First-principles data

PET-OMAD-S (machine-learned potential) run on Ga4Al2P3As3 in Pm, #6, neutral gallium on the aluminum site (site 2 of 2), 24-atom supercell, referenced to the pure elements finished: energy of formation = 0.30 eV
DFT-HSE06 run on In3Ga5P5As3 in Pmm2, neutral In vacancy (next to 2 As and 2 P), 32-atom cell, from the pure elements (remark: doubtful: it includes the strain energy of another functional's geometry) finished: energy of formation = 2.70 eV
vdW-DF3-opt2 run on Ca2Pt3Zn in R-3m, #166, neutral calcium vacancy, 24-atom supercell, referenced to the pure elements (remark: doubtful: it includes the strain energy of another functional's geometry) finished: energy of formation = 2.36 eV
DFT-PBEsol run on YGa4Al in Pmma, #51, neutral aluminum interstitial, 48-atom supercell, referenced to the pure elements (remark: doubtful) finished: energy of formation = 0.02 eV
DFT-PBEsol run on Pd5SnTe2, neutral tellurium on the palladium site (12-fold site) in a sheet, 32-atom supercell, referenced to the pure elements (remark: doubtful) finished: energy of formation = 3.04 eV
r²SCAN+rVV10 run on Mo2Re2S5Te3 in Pm, #6, neutral tellurium vacancy (site 1 of 3), 48-atom supercell, referenced to the pure elements finished: energy of formation = 1.07 eV
r²SCAN+SOC run on Sr9In3O2 in P-3m1, #164, neutral indium interstitial, 28-atom supercell, referenced to the pure elements finished: energy of formation = 2.28 eV
DFT-r2SCAN run on B6P5As in Cm, neutral As interstitial, 24-atom cell, from the pure elements finished: energy of formation = 9.15 eV
PET-OMat-S (machine-learned potential) run on ReSSe in I-4m2, #119, neutral interstitial hydrogen, 24-atom supercell, referenced to the pure elements finished: energy of formation = 0.64 eV
DFT-r2SCAN run on Nb6Mn3O11 in P-3m1, #164, neutral manganese vacancy (6-fold site), 40-atom supercell, referenced to the pure elements (remark: not the ground state) finished: energy of formation = 1.31 eV
DFT-r2SCAN run on Ga3AlAs4 in R3m, neutral As vacancy (site 7 of 8), 48-atom cell, from the pure elements finished: energy of formation = 3.78 eV
DFT-HSE06 run on InGa5Sb6 in R3, #146, neutral antimony vacancy (site 2 of 4), 24-atom supercell, referenced to the pure elements (remark: doubtful: it includes the strain energy of another functional's geometry) finished: energy of formation = 3.54 eV
DFT-r2SCAN run on La4PdAg3 in Pmm2, neutral Ag vacancy (site 1 of 3), 32-atom cell, from the pure elements finished: energy of formation = 0.90 eV
DFT-HSE06 run on Ba2Pd6AlB in C2/m, neutral Pd vacancy, 30-atom cell, from the pure elements (remark: doubtful: it includes the strain energy of another functional's geometry) finished: energy of formation = 1.62 eV
PBEsol+D3(BJ) run on CuHg2InSe4 in Cm, neutral Cu vacancy, 32-atom cell, from the pure elements (remark: doubtful: it includes the strain energy of another functional's geometry) finished: energy of formation = 0.33 eV
DFT-r2SCAN run on Sr6Mg2N in Fm-3m, neutral Sr interstitial, 36-atom cell, from the pure elements finished: energy of formation = 2.26 eV
PET-MAD-S 1.6 (machine-learned potential) run on In2NAs in P1, #1, neutral arsenic interstitial, 24-atom supercell, referenced to the pure elements finished: energy of formation = 2.20 eV
N12 run on IrRhCoAl3 in Pmm2, #25, neutral cobalt vacancy (site 1 of 2), 48-atom supercell, referenced to the pure elements (remark: doubtful: it includes the strain energy of another functional's geometry) finished: energy of formation = 1.52 eV
DFT-HSE06 run on YZr3N4 in Cmmm, #65, neutral interstitial hydrogen, 32-atom supercell, referenced to the pure elements (remark: doubtful: it includes the strain energy of another functional's geometry) finished: energy of formation = 1.14 eV
DFT-r2SCAN run on VNiP in P-62m, #189, neutral vanadium on the phosphorus site (9-fold site), 27-atom supercell, referenced to the pure elements finished: energy of formation = 3.33 eV
r²SCAN-L run on Zn2Ga2Al3 in P-1, #2, neutral gallium vacancy, 28-atom supercell, referenced to the pure elements (remark: doubtful: it includes the strain energy of another functional's geometry) finished: energy of formation = -0.01 eV
MACE-MPA-0 (machine-learned potential) run on Y5InGa2 in I4/mcm, neutral Y vacancy (4-fold site), 32-atom cell, from the pure elements finished: energy of formation = 1.68 eV
DFT (LDA) run on potassium tribromide in R-3m, #166, neutral bromine vacancy (4-fold site), 32-atom simulation cell, Br-rich chemical potentials (remark: doubtful: it includes the strain energy of another functional's geometry) finished: energy of formation = 2.18 eV
DFT-HSE06 run on Mg2Ga5 in I4/mmm, #139, neutral magnesium vacancy, 28-atom simulation cell, Mg-rich chemical potentials (remark: doubtful: it includes the strain energy of another functional's geometry) finished: energy of formation = 1.00 eV
DFT-r2SCAN run on Fe15Ni in Pm-3m, neutral Fe vacancy (site 4 of 4), 32-atom cell, Ni-rich finished: energy of formation = 2.09 eV
DFT-r2SCAN run on FeAsO4 in P-1, neutral Li interstitial, 36-atom cell, from the pure elements finished: energy of formation = -2.75 eV
r²SCAN+D4 run on Ga4PAs3 in P-4m2, #115, neutral gallium on the arsenic site (site 2 of 2), 32-atom supercell, referenced to the pure elements (remark: doubtful: it includes the strain energy of another functional's geometry) finished: energy of formation = 2.16 eV
r²SCAN+D3(BJ)-ATM run on WPd6Zn in P4/mmm, neutral Pd-on-W antisite, 32-atom cell, from the pure elements finished: energy of formation = -0.17 eV
r²SCAN+SOC run on La6RhZn2 in P-62m, #189, neutral zinc interstitial, 27-atom supercell, referenced to the pure elements finished: energy of formation = -0.62 eV
SevenNet-0 (machine-learned potential) run on Ba2Ag4InSn3 in P-4m2, neutral Ag vacancy (site 2 of 3), 30-atom cell, from the pure elements finished: energy of formation = 0.64 eV
r²SCAN+rVV10 run on ZrTi2N3 in P-3m1, #164, neutral zirconium vacancy, 48-atom supercell, referenced to the pure elements finished: energy of formation = 2.73 eV
PET-OMAD-S (machine-learned potential) run on RuAsO4 in I41md, #109, neutral ruthenium vacancy, 24-atom supercell, referenced to the pure elements finished: energy of formation = 3.54 eV